DFT results

compound & case & functional & remark & result \\
\hline
amorphous HfO2 with 6.7 OH per nm² & Hf(NO3)4 adsorbed on a full inhibitor layer of acetic acid (bound by AcOH + OH* → C2H3O2* + H2O; 6.7 per nm²), less one molecule per cell,, 1.19 nm² cell & r²SCAN+rVV10 & one patch of a glass that a learned potential made & shortest hafnium–oxygen distance, from the molecule to an inhibitor 2.12 angstrom; precursor Hf height above the top non-hydrogen atom of the undisturbed layer 1.8 angstrom; Bader charge of the adsorbate -0.15 e \\
bare TiN(100) & reaction CCTBA → Co2(CO)6* + C6H10* (CCTBA = dicobalt hexacarbonyl tert-butylacetylene) at a full inhibitor layer of aniline (bound by aniline → C6H6N* + ½ H2; 4.5 per nm²), less one molecule per cell,, 1.78 nm² cell, gas at 10 Pa & transition-state theory on rev-vdW-DF2//r²SCAN+rVV10 & not checked against measurements; from a constrained structure, not a true saddle; its electronic state is in doubt; the final products' energy is unknown; the inhibitors move aside, over an unknown barrier; with estimated vibrations & log10 of the site-normalized net reaction rate in s⁻¹ at 150 °C, with competing channels neglected -61.2; log10 of the site-normalized net reaction rate in s⁻¹ at 250 °C, with competing channels neglected -50.0; log10 of the site-normalized net reaction rate in s⁻¹ at 350 °C, with competing channels neglected -42.3 \\
clean (111) surface of copper & reaction Hf(MeCp)2Me2 → Hf(MeCp)2Me* + Me* (Hf(MeCp)2Me2 = dimethylbis(methylcyclopentadienyl)hafnium) at a full inhibitor layer of butanethiol (bound by BuSH → C4H9S* + ½ H2; 6.1 per nm²), in-plane cell area 1.48 nm², pressure of the gas 10 Pa & transition-state theory on optB88-vdW//r²SCAN+rVV10 & not checked against measurements; a higher saddle may lie on the way; a surface atom is drawn up, over an unknown barrier; from a constrained structure, not a true saddle; the top may be a constrained point on the way into the layer; with estimated vibrations & activation energy of the reaction from the adsorbed state, from the local Arrhenius slope at 250 °C 3.34 eV; log10 of the forward rate constant from the adsorbed state (s⁻¹) at 250 °C -20.0; log10 of the forward turnover frequency in s⁻¹ at 250 °C, neglecting the reverse reaction -28.8 \\
0.50 ML O/W(110) in the (2×1) phase (3-fold hollow sites) & reaction MoOCl4 → MoOCl3* + Cl*, 1.13 nm² surface unit cell & r²SCAN+rVV10 & not checked against measurements; a structure isn't fully relaxed & reaction energy to the adsorbed products, relative to the separated reactants -4.04 eV \\